{"compound": "NbCrB₄", "space_group": "P6/mmm, hexagonal", "method": "r2SCAN", "states at the Fermi level per eV per atom of its element (Nb 4d)": 0.48, "states at the Fermi level per eV per atom of its element (Cr 3d)": 0.68, "states at the Fermi level per eV per atom of its element (B 2p)": 0.070}
{"compound": "Mg8RhZn2", "space_group": "C2/m", "method": "r2SCAN", "states at the Fermi level per eV per atom of its element (Rh 4d)": 0.39, "states at the Fermi level per eV per atom of its element (Zn 3d)": 0.004}